crystal & symmetry & system & functional & remark & result \\
\hline
L12 ScAl$_3$ & Pm-3m, cubic & neutral Sc$_{Al}$, 32-atom cell & rSCAN & - & density of states within about 0.4 eV of the Fermi level 0.353 states/eV per atom \\
Sc$_6$Se$_2$S$_3$ & C2/m, monoclinic & - & r2SCAN+D3(BJ) & - & density of states within about 0.4 eV of the Fermi level 0.523 states/eV per atom \\
Pt$_6$Ni$_5$Al & C2/m, monoclinic & - & AM05 & - & density of states within about 0.4 eV of the Fermi level 1.362 states/eV per atom; spin polarisation near the Fermi level -34.78 %; largest spin moment on one atom 0.645 μB \\
TiVSn$_2$S$_8$ & C2/m, monoclinic & neutral Ti$_{i}$, 24-atom cell & DFT-r2SCAN & - & density of states within about 0.4 eV of the Fermi level 0.265 states/eV per atom; spin polarisation near the Fermi level 54.01 %; net spin moment of the cell 5.505 μB; largest spin moment on one atom 1.824 μB \\
LaAg$_4$Sn & F-43m, cubic & Pb$_{Sn}$, 25% Pb & DFT-r2SCAN & - & density of states within about 0.4 eV of the Fermi level 0.472 states/eV per atom \\
ordered PtS$_{0.8}$Se$_{0.6}$Te$_{0.6}$ & P3m1, trigonal & neutral Te$_{Se}$ (site 1 of 3), 45-atom cell & DFT-r2SCAN & - & density of states within about 0.4 eV of the Fermi level 0.251 states/eV per atom \\
FeIn$_2$Se$_4$ & I-42m, tetragonal & Zn$_{Fe}$, 1 in 5 & DFT-PBEsol & - & density of states within about 0.4 eV of the Fermi level 0.307 states/eV per atom; spin polarisation near the Fermi level -94.32 %; net spin moment of the cell 16.02 μB; largest spin moment on one atom 3.174 μB \\
Nb$_4$NiAs & P4/mcc, tetragonal & - & DFT-PBEsol & - & density of states within about 0.4 eV of the Fermi level 0.873 states/eV per atom \\
TiW$_6$ & R-3m, rhombohedral & neutral W$_{Ti}$, 28-atom cell & r2SCAN+SOC & - & density of states within about 0.4 eV of the Fermi level 0.390 states/eV per atom \\
GeSiC & I-4m2, tetragonal & Ga$_{Si}$, 1 in 10 & SCAN+rVV10 & - & density of states within about 0.4 eV of the Fermi level 0.103 states/eV per atom \\
D022 VAl$_3$ & - & - & r2SCAN+D3(BJ)-ATM & - & density of states within about 0.4 eV of the Fermi level 0.246 states/eV per atom \\
Mg$_4$Bi$_3$ & I-43d, cubic & neutral V$_{Bi}$, 28-atom cell & HSE12s+SOC & - & density of states within about 0.4 eV of the Fermi level 0.247 states/eV per atom \\
Zr$_3$IrRhAuZn$_3$ & P3, trigonal & In$_{Ir}$, 1 in 6 & N12 & - & density of states within about 0.4 eV of the Fermi level 0.613 states/eV per atom \\
Sr3Pt7Zn2 & C2/m & neutral Zn interstitial, 48-atom cell & DFT-PBEsol & - & density of states within about 0.4 eV of the Fermi level 0.421 states/eV per atom \\
MnFePdNi & P3m1, trigonal & Pt$_{Ni}$, 25% Pt & TM & doubtful & density of states within about 0.4 eV of the Fermi level 1.049 states/eV per atom; spin polarisation near the Fermi level 0.55 %; net spin moment of the cell 1.732 μB; largest spin moment on one atom 2.138 μB \\
A15 Ta$_3$Au & Pm-3n, cubic & Y$_{Ta}$, 1 in 24 & DFT-HSE06 & - & density of states within about 0.4 eV of the Fermi level 0.812 states/eV per atom \\
RhPtAg & P4/nmm, tetragonal & - & AM05 & - & density of states within about 0.4 eV of the Fermi level 0.980 states/eV per atom \\
TaMo3Se6Te2 & P1 & neutral Mo interstitial, 24-atom cell & vdW-DF-cx & doubtful: the cells may differ in a second way, such as a distortion that only some of them made, so their differences needn't come from the stated change & density of states within about 0.4 eV of the Fermi level 0.305 states/eV per atom \\
Ba$_4$CaInAl$_5$ & P-6m2, hexagonal & Si$_{Al}$ (4-fold site), 1 in 20 & r2SCAN+SOC & - & density of states within about 0.4 eV of the Fermi level 0.529 states/eV per atom \\
Sn$_2$Pt$_3$S$_2$Se$_8$ & P3m1, trigonal & Te$_{S}$ (next to 3 Pt), 1 in 6 & HSE06+D3(BJ) & - & density of states within about 0.4 eV of the Fermi level 0.100 states/eV per atom \\
Pd3Au12In & P4/mmm & Zn substituting for Pd (site 1 of 2), 1 in 6 & DFT-r2SCAN & - & density of states within about 0.4 eV of the Fermi level 0.319 states/eV per atom \\
LaAuZnAs2 & P3m1 & neutral As-on-Zn antisite, 45-atom cell & DFT-HSE06 & - & density of states within about 0.4 eV of the Fermi level 0.134 states/eV per atom \\
Rh$_5$GaS$_8$ & F222, orthorhombic & - & DFT-r2SCAN & - & density of states within about 0.4 eV of the Fermi level 0.502 states/eV per atom \\
Hf$_2$TiN$_3$ & P2$_1$/m, monoclinic & - & DFT-PBEsol & - & density of states within about 0.4 eV of the Fermi level 0.345 states/eV per atom \\